Calculated properties

When Y$_3$BiRu$_4$O$_{14}$ (R$\bar{3}$m, rhombohedral) is calculated with r²SCAN, the heat of formation is -2.1 eV atom⁻¹. When Fe4Al3 (P1) is calculated with r²SCAN, the bulk modulus K is 134 GPa. When wolframite-type manganese molybdate (P2/c, monoclinic) is calculated with r²SCAN, the heat of formation is -2.2 eV atom⁻¹. Experiment gives MnMoO4 (C2/m) a formation enthalpy of -290.7 kcal/mol (298 K). We ran r²SCAN on Hf$_2$AuAl$_3$ (P6$_3$/mmc, hexagonal) (nonmagnetic calculation) and found that its heat of formation is -0.6 eV atom⁻¹.